In2AlAs3 (space group P3m1) / HSE06 / computed band gap 1.1 eV
Cd3Mg2Se4Te (space group Cm) / HSE06@PBE / computed band gap 1.8 eV